First-principles data

We ran HSE06 on the oxygen vacancy near the interface between HfO2 and Ga-terminated GaAs(001) (4.4 Å into the amorphous HfO2 from interface 2, the lower cation-terminated (001) face of GaAs against HfO2, at a site bonded to 3 Hf) (remark: one site in one model; one charge is only metastable; a lower structure may be missing; this method missed its lab check) and found that its defect transition level (+2/+1) above E_V of GaAs is 1.58 eV, its trap depth below the GaAs conduction band edge, +2/+1 transition is -0.33 eV, its defect level (+2/+1) above E_V of a-HfO2 is 3.75 eV and its E_CBM(a-HfO2) − ε(+2/+1) is 1.81 eV.
We ran r2SCAN on the oxygen vacancy near the interface between Al2O3 and Ga-terminated GaAs(001) (0.1 Å into the amorphous Al2O3 from interface 2, the lower cation-terminated (001) face of GaAs against Al2O3, at a site bonded to 1 Al + 2 Ga) (remark: one site in one model; a lower structure may be missing; the same calculation in HSE06 missed its lab check) and found that its defect transition level (+2/0) above E_V of GaAs is 0.02 eV.